{"formula": "tetragonal SrRhNiGa2", "sg": "I-4m2", "case": "(100) surface, film thickness 6.2 Å", "xc": "GGA-PBEsol", "γ_surf [J m-2]": 1.28}
{"formula": "tetragonal SrMgAg", "sg": "P4/nmm", "case": "(100) surface, film thickness 6.8 Å", "xc": "GGA-PBEsol", "γ_surf [J m-2]": 0.69}
{"formula": "tetragonal ZnIn2SnSb4", "sg": "I-42m", "case": "(100) surface, film thickness 6.4 Å", "xc": "GGA-PBEsol", "ionisation energy [eV]": 4.82}
{"formula": "trigonal Mg2MnI6", "sg": "P-31m", "case": "two-dimensional crystal, 1-layer", "xc": "r²SCAN", "E_vac − E_CBM [eV]": 3.42}
{"formula": "tetragonal silver metaborate", "sg": "I-42d", "case": "(110) surface, film thickness 11.5 Å", "xc": "LDA", "calculated electronic band gap [eV]": 1.29}
{"formula": "monoclinic Ga7P4AsSb2", "sg": "Cm", "case": "neutral V_Ga defect (site 3 of 7), pure-element reservoirs, 28-atom supercell", "xc": "optB86b-vdW", "remark": "doubtful: it includes the strain energy of another functional's geometry", "E_f [eV]": 2.59}
{"formula": "cubic SrLaAuIn", "sg": "F-43m", "case": "Lu_La defect, 1 in every 8 substituted", "xc": "HSE", "ΔE_sub [eV]": 0.37}
{"formula": "hexagonal ScNi6P4", "sg": "P-6m2", "case": "neutral Sc_Ni defect (4-fold site), 33-site supercell", "xc": "LDA", "density of states N(E) averaged over approximately EF ± 0.4 eV [states/eV per atom]": 0.521}
{"formula": "trigonal Hf2Zr3MoN6", "sg": "P31m", "xc": "HSE", "density of states N(E) averaged over approximately EF ± 0.4 eV [states/eV per atom]": 0.270}
{"formula": "tetragonal Ti4NbCo5", "sg": "P4/mmm", "xc": "GGA-PBEsol", "remark": "doubtful", "net magnetic moment μ [μ_B/atom]": 0.19}
{"formula": "Li20Ga4SeS15", "sg": "Cm", "xc": "HSEsol", "calculated widest band gap in the vicinity of the Fermi level [eV]": 3.764, "calculated ε(lowest unoccupied) − ε(highest occupied) [eV]": 3.764}
{"formula": "monoclinic NbRh", "sg": "P2/m", "case": "(001) surface, film thickness 18.0 Å", "xc": "OFR2", "electron work function [eV]": 4.40}
{"formula": "orthorhombic In3Ga5P7As", "sg": "Pmm2", "case": "neutral V_In defect (site 1 of 3), pure-element reservoirs, 32-atom supercell", "xc": "MACE-MPA-0+D3(BJ) (machine-learned potential)", "E_f [eV]": 3.16}
{"formula": "tetragonal SrRu2Ge2", "sg": "I4/mmm", "case": "Al_Ge defect, 1 in every 10 substituted", "xc": "r²SCAN", "lattice parameter a [Å]": 4.335, "unit cell dimension c [Å]": 10.31, "⟨d⟩ from the doped site to its 4 NNs [Å]": 2.446, "relative variation of the volume per atom [%]": 0.466}
{"formula": "monoclinic Cd4HgS2TeSe2", "sg": "Cm", "xc": "r²SCAN", "V/N [Å^3/atom]": 28.7}
{"formula": "orthorhombic Cs2PdSe2", "sg": "Immm", "xc": "r²SCAN+SOC", "V/N [Å^3/atom]": 32.7}
{"formula": "monoclinic IrNi3B2", "sg": "C2/m", "case": "(110) surface, film thickness 10.1 Å", "xc": "r²SCAN", "density of states N(E) averaged over approximately EF ± 0.2 eV [states/eV per atom]": 0.617}
{"formula": "Sc2C3N6", "sg": "R-3c", "xc": "DD-RSH-CAM", "calculated widest band gap in the vicinity of the Fermi level [eV]": 5.989, "calculated ε(lowest unoccupied) − ε(highest occupied) [eV]": 5.989}
{"formula": "hexagonal Mg5Cu", "sg": "P-62m", "case": "(10-10) surface, film thickness 13.8 Å", "xc": "rVV10", "electron work function [eV]": 3.56}
{"formula": "CaPt7Sb2P2", "sg": "I4/mmm", "case": "In substituting for Sb, 1 in 4", "xc": "r²SCAN", "lattice parameter a [Å]": 3.920, "unit cell dimension c [Å]": 29.45, "⟨d⟩ from the doped site to its 5 NNs [Å]": 2.804, "relative variation of the volume per atom [%]": -0.171}
{"formula": "trigonal Ti2MoC2Si", "sg": "P3m1", "case": "neutral Mo_Ti defect (site 3 of 4), 48-site supercell", "xc": "GGA-PBEsol", "density of states N(E) averaged over approximately EF ± 0.4 eV [states/eV per atom]": 0.422}
{"formula": "hexagonal TiCu2Al", "sg": "P63/mmc", "xc": "EAM (force field)", "lowest optical-branch frequency at the BZ center (negative for an imaginary mode) [cm-1]": 71.62}
{"formula": "monoclinic Ga7P6As", "sg": "Cm", "case": "neutral As_P defect (site 6 of 6), pure-element reservoirs, 28-atom supercell", "xc": "r²SCAN", "E_f [eV]": 0.18}
{"formula": "rhombohedral La2AsTe", "sg": "R-3m", "xc": "r²SCAN", "density of states N(E) averaged over approximately EF ± 0.4 eV [states/eV per atom]": 0.426}
{"formula": "rhombohedral In3Al4P4Sb3", "sg": "R3m", "case": "neutral V_Sb defect (site 2 of 3), pure-element reservoirs, 42-atom supercell", "xc": "GGA-PBEsol", "E_f [eV]": -0.18}
{"formula": "monoclinic Y6As5Bi", "sg": "C2/m", "case": "(010) surface, film thickness 18.6 Å", "xc": "MACE-MPA-0 (machine-learned potential)", "γ_surf [J m-2]": 1.40}
{"formula": "orthorhombic CoNi3Ge2Si2", "sg": "Amm2", "case": "Pt_Co defect, 1 in every 4 substituted", "xc": "MACE-MPA-0 (machine-learned potential)", "ΔE_sub [eV]": -0.12}
{"formula": "tetragonal Mg2NiIn8", "sg": "P4/mmm", "case": "neutral C_i defect, pure-element reservoirs, 33-atom supercell", "xc": "r²SCAN+rVV10", "remark": "doubtful: it includes the strain energy of another functional's geometry", "E_f [eV]": 2.51}
{"formula": "Zr2MoAu", "sg": "P4/mmm", "xc": "r²SCAN", "density of states N(E) averaged over approximately EF ± 0.4 eV [states/eV per atom]": 0.743}
{"formula": "FrZnAs", "sg": "P63/mmc", "xc": "r²SCAN", "lattice parameter a [Å]": 4.261, "unit cell dimension c [Å]": 12.13}
{"formula": "trigonal silicon carbide", "sg": "P3m1", "xc": "HSE", "calculated widest band gap in the vicinity of the Fermi level [eV]": 2.667, "calculated ε(lowest unoccupied) − ε(highest occupied) [eV]": 2.667, "lab value": "SiC (4H, P63mc): band gap = 3.26 eV (300 K)"}
{"formula": "cubic tin dioxide", "sg": "Pa-3", "case": "H_O defect, 1 in every 16 substituted", "xc": "GGA-PBEsol", "calculated widest band gap in the vicinity of the Fermi level [eV]": 1.687, "calculated ε(lowest unoccupied) − ε(highest occupied) [eV]": 0.000, "lab value": "SnO2 (phase not stated): band gap = 3.5 eV (approximate value, undoped n-type)"}